At the hybrid DFT (HSE06) level, a missing O atom neighboring Nb on the Hf site in baddeleyite-type HfO2 (charge -3, spin 1, on the O site with 3 Hf at a mean 2.08 Å, about C1 symmetry, nucleus: Hf with 6 O at 2.11 to 2.46 Å and 1 Nb at 2.78 Å, 2.78 Å from the atom with the most spin) (remark: hardly checked against measurements for such a metal; the ground state is unsure; the isotropic part lacks core polarization) shows a ¹⁷⁷Hf A-tensor eigenvalue of smallest magnitude of 56.3 MHz, a ¹⁷⁷Hf principal hyperfine coupling constant (middle by magnitude) of 62.4 MHz and a ¹⁷⁷Hf A-tensor eigenvalue of largest magnitude of 71.4 MHz.